Formula, Symmetry, System, Functional, Remark, Result
La2Ir3RhGe4, P-4m2, "neutral Ge vacancy (site 3 of 3), 30-atom cell, from the pure elements", HSE06, doubtful: it includes the strain energy of another functional's geometry, defect formation enthalpy ΔHf 3.7 eV
La2Pd3ZnGe4, C222, "Cu substituting for Ge (site 2 of 3), 1 in 12", PET-OMat-S (machine-learned potential), -, ΔE_sub 0.9 eV
InY5Se4, #87, "(001) facet, film thickness 8.7 Å", HSE06, doubtful, electron affinity (EA) 2.9 eV
NbV4Fe5, P4/mmm, "(110) surface, 4.0 Å film", PBEsol, doubtful, density of electronic states g(E) within roughly 0.2 eV on either side of the Fermi level 0.984 states/eV per atom; spin polarization near EF -15.56 %; highest spin moment of any atom 1.044 μ_B
In2PSb, Cm, "(010) surface, 10.9 Å film", HISS+SOC, -, calculated smallest direct gap 1.624 eV
FeGa3Cu4S8, #5, -, HSE06, -, calculated bandgap 1.2 eV
Ni2Pd13, #2, "neutral vacant Pd site (site 4 of 7), 30-atom supercell, Ni-rich conditions", optPBE-vdW, doubtful: it includes the strain energy of another functional's geometry, defect formation enthalpy ΔHf 1.1 eV
Cs2Se, #43, "(010) facet, film thickness 19.2 Å", r2SCAN, -, ionization potential (IP) 2.7 eV
ZnAl5Y4, #38, -, HSE06, doubtful: it includes the strain energy of another functional's geometry, formation energy referenced to the Cmcm phases of Y2Al3 and Y2Zn3 -8.204 meV per atom
Ca5Mg4Y, P4/mmm, "(101) surface, 11.4 Å film", r2SCAN, -, calculated bandgap 0.0 eV
In2PAs, #29, "(100) facet, film thickness 10.9 Å", PBEsol, -, electron affinity (EA) 4.4 eV
AuSr2N, #160, -, PET-OMat-S (machine-learned potential), -, lowest q = 0 optical phonon frequency ν_opt (minus sign if imaginary) 59.69 1/cm
GaCu3Ca2, #194, "(10-10) facet, film thickness 9.2 Å", HSE06, -, calculated bandgap 0.0 eV
AgAuZrMg, #216, -, r2SCAN, -, cell parameter a 6.695 Å
Al3InAs2Sb2, #160, "(11-20) facet, film thickness 10.6 Å", optB86b-vdW, doubtful: it includes the strain energy of another functional's geometry, surface energy γ 0.7 J m⁻²
Cu2MgSiSSe3, #8, "(010) facet, film thickness 7.9 Å", PBEsol, -, ionization potential (IP) 5.7 eV
In2BiLaO6, #31, -, PBEsol, -, formation energy referenced to the Pnma phases of BiInO3 and LaInO3 3.384 meV per atom
NiCrZnO4, #74, "O-site F (next to 1 Cr, 2 Ni and 1 Zn), on 1 of 16 sublattice sites", r2SCAN, -, cell parameter a 5.852 Å; unit-cell edge length b 5.873 Å; length of lattice vector c 8.297 Å; average bond length at the dopant site (4 nearest neighbors) 2.109 Å; ΔV/V (per-atom volumes) 1.259 %
MnMgRbCl6, #5, "(100) facet, film thickness 9.8 Å", r2SCAN, -, calculated bandgap 0.8 eV
In4Ga2PAs5, Pmm2, "Si substituting for As (site 3 of 5), 1 in 10", HSE06, doubtful: it includes the strain energy of another functional's geometry, ΔE_sub 1.9 eV
GaZn2PN4, #82, "(100) facet, film thickness 8.9 Å", HSEsol, -, calculated smallest direct gap 1.816 eV
Au4Pd2Ti, #12, "(100) facet, film thickness 4.5 Å", BLYP, doubtful: it includes the strain energy of another functional's geometry, surface energy γ 0.8 J m⁻²
Al3Ga2P3Sb2, #44, -, r2SCAN, -, calculated bandgap 1.2 eV
NdNaSe2, #166, "(11-20) facet, film thickness 8.4 Å", PBEsol, -, surface energy γ 0.7 J m⁻²
Bi2GaZr3TaHf2, #38, -, MACE-MPA-0 (machine-learned potential), -, shear modulus (VRH average) 50.91 GPa; isotropic Young's modulus in the Voigt–Reuss–Hill (VRH) scheme 131.8 GPa; highest Γ-point phonon frequency of the simulation cell 229.7 1/cm; formation energy referenced to the P-62m phases of Hf3Zr3GaBi2 and Ta3Zr3GaBi2 5.275 meV per atom; isotropic Poisson ratio (VRH) 0.294; polycrystalline longitudinal elastic wave velocity vl 3.982 km s⁻¹
Ga8As5N3, #139, -, BLYP, -, calculated bandgap 0.0 eV
Pt9Ti2Ge, #123, "neutral vacant Pt site (site 3 of 4), vs. pure elements, 24 atoms/cell", PBEsol, -, defect formation enthalpy ΔHf 2.1 eV
AgCsBr3, #139, -, HSE06, -, calculated bandgap 0.0 eV
AuScMg, #189, -, PBEsol, -, density of electronic states g(E) within roughly 0.4 eV on either side of the Fermi level 0.811 states/eV per atom
Pd3V13, #38, "neutral vacant vanadium site (site 4 of 7), 32-atom supercell, V-rich conditions", r2SCAN+SOC, doubtful: it includes the strain energy of another functional's geometry, defect formation enthalpy ΔHf 3.0 eV
VLa2MgO6, #148, "(11-20) facet, film thickness 5.5 Å", HSE06, -, net spin moment 0.1 μ_B/atom
NiSi, #59, "(100) facet, film thickness 4.4 Å", LDA, -, density of electronic states g(E) within roughly 0.2 eV on either side of the Fermi level 0.320 states/eV per atom